DFT results

AsCs3GeLi2P2 [P-1, triclinic]; rev-vdW-DF2; ΔHf: -0.5 eV per atom
Bi2O6Sr(0001) slab [P-31m, trigonal]; HSE06, as a correction to r2SCAN+rVV10 (remark: about 1.9 eV more on a face of like energy); E_vac − E_VBM (HSE06): 6.56 eV; E_vac − E_CBM (HSE06, most stable face): 3.76 eV
CeZr2CN2 [C2/m]; DFT (PBEsol); D_calc: 7.57 g/cm³; energy relative to competing phases: 39 meV atom⁻¹; density of states at the Fermi level: 0.40 per eV per atom
AlInP2 [Pmn2_1, orthorhombic]; a search for surface states (r2SCAN) (remark: may differ on a face or cut of like energy); calculated in-gap extent of unoccupied surface states below the bulk CBM: 0.15 eV; calculated extent of occupied surface states into the band gap: 0.00 eV; calculated total in-gap energy width of surface states: 0.15 eV